BaP2 in P21/c by r²SCAN+rVV10 → energy of formation -1.02 eV/atom
orthorhombic TiWB in #63 by DFT-r2SCAN → energy of formation -0.61 eV/atom
monoclinic Sc2Ti3Si4 in #14 by r²SCAN+rVV10 → energy of formation -0.89 eV/atom
tetragonal Ba2ZnF6 in #139 by DFT-r2SCAN → energy of formation -3.66 eV/atom
α-GeSe in Pnma, no spin by r²SCAN+rVV10 → energy of formation -0.21 eV/atom; vs experimental value: GeSe (Pnma): formation enthalpy -50.3 kJ/mol (298.15 K)
triclinic Sr7NiRh8Te8O48 in #1 by DFT-HSE06 → energy of formation -1.42 eV/atom
Sr3Ga2O6 in P21/c by DFT-HSE06 → energy of formation -2.46 eV/atom
orthorhombic ScInTe3 in #36 by optB86b-vdW → energy of formation -0.74 eV/atom